Simulation summary

With PBEsol, we obtain for Si in the W Σ17 (530)[001] symmetric tilt GB (bcc) (0.88 nm² per solute atom) (remark: only its sign in r2SCAN was checked against measurements) a Rice-Wang ΔW_sep per solute, most favorable free-surface site on either side of the fracture (< 0 embrittling) of -1.65 eV.

With ωB97M-V//r²SCAN+rVV10, we obtain for the etch step *TiF + HCl(g) → *TiF-Cl + H (on 1 O) (HCl splitting its H-Cl bond) on fluorinated anatase TiO2(001) carrying 4.7 atop F per square nanometre (1.28 nm² surface cell) (remark: not checked against measurements; a higher saddle may lie on the way; the saddle covers only a later part of the step; the saddle covers only part of the step) a reverse activation energy of 0.79 eV.

With HSE06, we obtain for an O vacancy with added H near the interface of amorphous La2O3 on amorphous SiO2 (0.5 Å into the amorphous La2O3 from interface 1) (remark: one site in one model; the defect moves or rebonds away from this site; a lower state of another sort isn't counted; a lower structure may be missing; the passivant doesn't stay bonded at the defect; a nearby site is lower; includes a wider rearrangement of the stack; an unsure charge correction; not checked against measurements) a detachment energy of hydrogen as a free atom when the Fermi level lies at the valence band edge of amorphous La2O3 of 5.61 eV.

Calculations on SiH3N(CH3)2* → SiH2N(CH3)2* + H* on Si-terminated C54-TiSi2(111) with preadsorbed CH3 at 8.8 nm⁻² (surface cell area 1.36 nm²) with harmonic transition-state theory on r²SCAN+rVV10//rev-vdW-DF2 (remark: the same calculation in rev-vdW-DF2 missed its lab check on clean surfaces' barriers; the barrier may be far too high, as the path may not begin at the reactant's lowest pose; the surface itself rearranges; the layer rearranges into a higher form than its reference, and a lower one may exist; may include a further rebuilding of the surface; may be too fast, as any rise to the separated fragments isn't counted) yield a log10 of the reactive sticking coefficient at 300 °C, neglecting site blocking by the layer of -11.1.

With BEEF-vdW on rev-vdW-DF2 geometries, we obtain for an ordered monolayer of the phosphonic acid C4H11O3P (R-PO(OH)2 → RPO3* + H2, R = butyl) on (111) face of bare silver (molecules packed at 3.47 per nm², 1 to a cell) (remark: not checked against measurements) a per-molecule reaction energy ΔEr (from the uncoated surface and gaseous reactant, ΔEr < 0 favorable) of -0.02 eV and a surface work function prior to functionalisation of 4.63 eV.

Calculations on one oxygen atom introduced into the amorphous W64B20N16 structure (single-cell value without ZPE, topmost saddle of the optimal percolation path, neighbors W (1.93 Å), W (1.98 Å), W (2.10 Å)) with RPBE on rescaled r²SCAN geometries (remark: not checked against measurements; for H in metallic glasses such barriers are mostly above the measured ones; a learned potential made the glass) yield an overall activation barrier per atom for permeation from triplet O2 in the gas phase of -0.13 eV and an Ea for diffusion of 2.19 eV.

Calculations on wurtzite Zn0.67Mg0.33O with 4.17% Li on the cation sublattice compensated by V_O on 2.08% of O sites (0 GPa, Zn30Mg16Li2O47 quasirandom supercell, single configuration) with HSE06 on r²SCAN+rVV10 geometries (remark: this method missed its lab check) yield a calculated bandgap energy (counting any defect levels) of 3.2 eV.

With HISS, we obtain for indium on a lattice site complexed with indium on a lattice site in diamond-cubic Ge (Fd-3m) (N↑ − N↓ equivalent to 0 μB at q = 0 and 1 μB at q = -1) (remark: the pair isn't bound at some charges; this method missed its lab check) a (0/−) level relative to the valence band maximum of 0.38 eV and a (0/−) level's depth below the conduction band minimum of 0.68 eV.

Calculations on Co (P63/mmc) (in tension along [0001], other stresses relaxed) with PBEsol yield a minimum acoustic wave modulus ρv_min² (7.5% strain in tension) of 61.4 GPa and a minimum acoustic wave modulus ρv_min² (10% strain in tension) of 46.9 GPa.

With harmonic transition-state theory on RPBE//rev-vdW-DF2, we obtain for the reaction Ru(cyclo[C(C(CH3)2)CHCHC(CH3)CHCH])* → Ru* + cyclo[C(C(CH3)2)CHCHC(CH3)CHCH]* on Ru(10-11) (remark: an adsorbate's ring lies on the surface, and has nearly left its metal) a log10 kf(200 °C) in s⁻¹ of -2.6, a log10 kf(300 °C) in s⁻¹ of 0.0 and a log10 kf(400 °C) in s⁻¹ of 1.8.

With r2SCAN, we obtain for a tungsten atom occupying an aluminum lattice site in wurtzite AlN (P63mc) (N↑ − N↓ equivalent to 2 μB at q = +1 and 3 μB at q = 0) (remark: the spin is unsure; such values missed their lab check) a reorganization energy in charge state +1, from the optimized geometry of charge state 0 of 1.15 eV, a mean number of phonons emitted (Huang–Rhys factor) on relaxing in charge state +1 from the charge 0 geometry of 41, an effective phonon frequency ħΩ for charge state +1 in the +1/0 configuration coordinate diagram of 24 meV, a reorganization energy in charge state 0, from the optimized geometry of charge state +1 of 0.81 eV, a mean number of phonons emitted (Huang–Rhys factor) on relaxing in charge state 0 from the charge +1 geometry of 30 and an effective phonon frequency ħΩ for charge state 0 in the +1/0 configuration coordinate diagram of 22 meV.

Calculations on a magnesium atom occupying a hafnium lattice site complexed with a silicon atom occupying a hafnium lattice site in monoclinic HfO2 (P21/c) (charge -1, spin 1/2, about C1 symmetry, nucleus: Mg with 6 O at 2.06 to 2.30 Å, part of the defect, 3.1 Å from the atom with the most spin) with HSE06 (remark: this charge is never the stable one; the isotropic part lacks core polarization) yield a magnesium-25 hyperfine interaction along the principal axis of weakest coupling of -0.16 MHz, a ²⁵Mg HFC principal component Aii (middle in magnitude) of 0.20 MHz and a largest-magnitude ²⁵Mg A-tensor eigenvalue of 0.20 MHz.

Calculations on a Ga atom (bonded to 4 O; to 5 O without the defect; 3.67 Å from the defect) at an O vacancy holding one H (charge +1; as H on metal; the missing O was bonded to 3 In and 1 Ga; nearest metals In at 2.5 Å, In at 2.5 Å, In at 2.7 Å, Ga at 2.7 Å and In at 3.0 Å) in amorphous In-Ga-O with In:Ga = 1:1 with LAK on r²SCAN geometries (remark: such values missed their lab check; a learned potential made the glass; includes a lasting rearrangement of the glass; the sign means little, as η is near 1) yield a gallium-71 quadrupolar coupling C_Q of -16.2 MHz.

Calculations on a nitrogen atom occupying an oxygen lattice site complexed with an oxygen vacancy defect in rock-salt MgO (charge 0, spin 1/2, about C2v symmetry, nucleus: N with 6 Mg at 2.04 to 2.09 Å, part of the defect, 4.74 Å from the atom with the most spin) with r²SCAN on HSE06 geometries (remark: in a test radical the isotropic part was over 25% off the all-electron value) yield an isotropic hyperfine parameter A_iso of ¹⁴N of 9.52 MHz and a nitrogen-14 anisotropic hyperfine parameter (A∥ − a)/2 of 3.22 MHz.

Calculations on the ligand-exchange pathway from AlH(CH3)2 + SiCl(CH3)3 to AlH(CH3)Cl + Si(CH3)4 in the gas phase with transition-state theory with Eckart tunneling on PBE0-D3(BJ)//ωB97X-D3(BJ) (remark: not checked against measurements) yield a log10 k_HPL at 100 °C (k in cm³/molecule/s) of -27.0, a log10 k_HPL at 200 °C (k in cm³/molecule/s) of -24.6, a log10 k_HPL at 300 °C (k in cm³/molecule/s) of -22.9 and a log10 k_HPL at 400 °C (k in cm³/molecule/s) of -21.8.

With HSE06 on r²SCAN geometries, we obtain for a Ga atom (neighbours O at 1.83, 1.87, 1.88 and 1.90 Å; nearest metal In at 3.11 Å; 6.9 Å from the defect) at an O vacancy holding one H (charge 0; as H on metal; the missing O was bonded to 1 In and 2 Ga; nearest metals Ga at 1.7 Å, Ga at 2.1 Å, In at 3.0 Å, Ga at 3.2 Å and Ga at 3.3 Å) in amorphous oxide with a metal composition of In:Ga:Zn = 1:4:1 (remark: not checked against measurements; a learned potential made the glass; it may ionize in a larger cell; this method's Ga and In couplings were 30 to 70% too small in two measured radicals; the isotropic part lacks core polarization; this form is never the stable one in HSE06) a Ga-69 isotropic HFCC of 101 MHz, a principal hyperfine parameter Aii(⁶⁹Ga), smallest by absolute value of 99.0 MHz, an intermediate-magnitude principal component of the gallium-69 hyperfine interaction of 99.0 MHz and a ⁶⁹Ga hyperfine coupling Azz (largest-magnitude principal value) of 107 MHz.